DFT results

According to CCSD(T)//PBE0-D3(BJ), the gas-phase reaction [YBr3]2 → 2 YBr3 (remark: not checked against measurements) has a ΔH_diss(298 K) of 212.5 kJ/mol.
At the ωB97M-V//PBE0-D3(BJ) level, the gas-phase reaction [ZnH(NMe2)]2 → 2 ZnH(NMe2) (remark: not checked against measurements) shows a ΔH_diss(298 K) of 135.1 kJ/mol, a G(products) − G(reactants) at 298 K and 1 bar of 82 kJ/mol, a G(products) − G(reactants) at 500 K and 1 bar of 45 kJ/mol and a G(products) − G(reactants) at 700 K and 1 bar of 10 kJ/mol.
At the r2SCAN-D4//PBE0-D3(BJ) level, the gas-phase reaction [WCl5]2 → 2 WCl5 (remark: not checked against measurements; a ground state's spin is unsure; spin-orbit coupling is treated only roughly) shows a ΔH_diss(298 K) of 64.4 kJ/mol.
At the ωB97M(2)//PBE0-D3(BJ) level, the gas-phase reaction [BCl3]2 → 2 BCl3 (remark: not checked against measurements; the dimer is a loose pair) shows a ΔH_diss(298 K) of 7.3 kJ/mol.
According to ωB97M(2)//PBE0-D3(BJ), the gas-phase reaction [La(OiPr)3]2 → 2 La(OiPr)3 (remark: not checked against measurements) has a ΔH_diss(298 K) of 239.3 kJ/mol.
According to r2SCAN-D4//PBE0-D3(BJ), the gas-phase reaction Cu2(Me-amd)2 → 2 Cu(Me-amd) (Me-amd: N,N'-dimethylacetamidinate) (remark: not checked against measurements) has a dissociation enthalpy ΔH_diss at 298 K of 461.8 kJ/mol.
At the r2SCAN-D4//PBE0-D3(BJ) level, the gas-phase reaction [AlMe2(NEtMe)]2 → 2 AlMe2(NEtMe) (remark: not checked against measurements) shows a ΔH_diss(298 K) of 229.1 kJ/mol.
At the RPBE//PBE0-D3(BJ) level, the gas-phase reaction Rh2Cl2(PF3)4 → 2 RhCl(PF3)2 (remark: not checked against measurements) shows a dissociation enthalpy ΔH_diss at 298 K of 144.9 kJ/mol.
At the PBE0-D3(BJ) level, the gas-phase reaction [La(NEt2)3]2 → 2 La(NEt2)3 (remark: not checked against measurements) shows a ΔH_diss(298 K) of 206.9 kJ/mol and an entropy of reaction, ΔS_rxn (T = 298 K, P = 1 bar) of 223 J/(mol K).
At the ωB97M(2)//PBE0-D3(BJ) level, the gas-phase reaction [ZnF2]2 → 2 ZnF2 (remark: not checked against measurements) shows a ΔH_diss(298 K) of 123.9 kJ/mol.
According to CCSD(T)//PBE0-D3(BJ), the gas-phase reaction [TiBr4]2 → 2 TiBr4 (remark: not checked against measurements; the dimer is a loose pair) has a ΔH_diss(298 K) of 15.9 kJ/mol.
According to ωB97M(2)//PBE0-D3(BJ), the gas-phase reaction [HfMe4]2 → 2 HfMe4 (remark: not checked against measurements) has a ΔH_diss(298 K) of 53.8 kJ/mol.